Calculated properties

amorphous HfO2 with 6.7 OH per nm², reaction Hf(NMe2)4 → HfC8H24N4(H)* (in which the surface's O-H bond parts, with what it took from the surface in brackets; Hf(NMe2)4 = tetrakis(dimethylamido)hafnium) at a full inhibitor layer of dichlorodimethylsilane (bound by SiMe2Cl2 + H* → SiC2H6Cl* + HCl; 3.3 per nm²), less one molecule per cell,, 1.19 nm² cell
functional: ωB97M-V//r2SCAN+rVV10
remark: not checked against measurements; one patch of a glass that a learned potential made
E_TS relative to the separated reactants: 0.01 eV
reaction barrier from the adsorbed state: 0.89 eV

bare W(110), reaction [C8H17S]* + MoCl5 → Cl* + [C8H17S]MoCl4* at a full inhibitor layer of 1-octanethiol (bound by OctSH → C8H17S* + ½ H2; 6.1 per nm²), less one molecule per cell,, 1.48 nm² cell
functional: optB88-vdW//r2SCAN+rVV10
remark: not checked against measurements; the top may be a constrained point on the way into the layer
E_TS relative to the separated reactants: -0.42 eV

bare TiN(100) surface, reaction Ru(EtCp)2 → C14H17Ru* + H* (by C-H scission, on the surface's metal atoms; Ru(EtCp)2 = bis(ethylcyclopentadienyl)ruthenium) at a full inhibitor layer of butylsilane (bound by SiH3(nBu) → SiC4H11* + ½ H2; 5.6 per nm²), A = 1.78 nm² per cell
functional: optB88-vdW//r2SCAN+rVV10
remark: not checked against measurements; a structure isn't fully relaxed; from a constrained structure, not a true saddle; the inhibitors move aside, over an unknown barrier
E_TS relative to the separated reactants: 6.30 eV
reaction barrier from the adsorbed state: 6.93 eV
transition-state energy difference between the inhibited and uninhibited surfaces (inhibited − uninhibited, each at its best site): 6.08 eV

amorphous SiO2 with 4.1 OH per nm², reaction O-H* + HfCl4 → O-HfCl3* + HCl at a full inhibitor layer of (dimethylamino)dimethyl(octyl)silane (bound by SiMe2(nOct)(NMe2) + H* → SiC10H23* + C2H7N; 2.8 per nm²), 1.45 nm² cell
functional: rev-vdW-DF2//r2SCAN+rVV10
remark: not checked against measurements; one patch of a glass that a learned potential made; the slab has a lower form
E_TS relative to the separated reactants: 1.93 eV
reaction barrier from the adsorbed state: 2.50 eV
transition-state energy difference between the inhibited and uninhibited surfaces (inhibited − uninhibited, each at its best site): 2.40 eV
ΔE_r for forming the adsorbed products from the non-interacting reactants: 1.84 eV
ΔE_rxn (separated reactants → separated products): 1.28 eV

bare Ru(0001) slab, reaction [C3H5O]* + Ru(tmm)(CO)3 → [C3H5O]Ru(tmm)(CO)2* + CO (Ru(tmm)(CO)3 = tricarbonyl(trimethylenemethane)ruthenium) at a full inhibitor layer of acetone (bound by acetone → C3H5O* + ½ H2; 4.4 per nm²), A = 1.57 nm² per cell
functional: r2SCAN+rVV10
remark: not checked against measurements; from a constrained structure, not a true saddle
E_TS relative to the separated reactants: 1.72 eV
reaction barrier from the adsorbed state: 2.44 eV